We ran HSE06 ΔSCF on r2SCAN+rVV10 geometries on a Hf atom (in C6H16HfN2; bonded to 2 N, and to 2 O of the surface) of the adsorbed product of the step O-H* + O-Hf(NEtMe)3* → (O)2Hf(NEtMe)2* + HNEtMe (earlier: Hf(NEtMe)4 binds at O-H and loses NEtMe as HNEtMe) on silanol-terminated SiO2 (α-cristobalite, (101) face) with 4.9 single ≡Si–OH sites per nm² (θ = 0.61 nm⁻²) (remark: its lab check passed, but had no case like this; its calibration, in a metal, may not carry over; the product may have lower forms; less sure for a transition metal in a compound) and found that its Hf 4f7/2 core-level binding energy (CLBE, from the surface's pre-adsorption vacuum level, aligned to one measured peak) is 21.78 eV.
When a surface Hf atom (bonded to 7 O; 1.8 Å below the adsorbate-free surface's top heavy atom) beside intact adsorbed TaCl5 on hydroxylated (-111) surface of monoclinic HfO2 with 2.3 terminal and 2.3 bridging OH groups per nm² (θ = 0.76 nm⁻²) is calculated with HSE06 ΔSCF on r2SCAN+rVV10 geometries (remark: its lab check passed, but had no case like this; its calibration, in a metal, may not carry over; a bond of the surface opens; less sure for a transition metal in a compound), the Hf 4f7/2 core-level binding energy (CLBE, from the surface's pre-adsorption vacuum level, aligned to one measured peak) is 21.50 eV.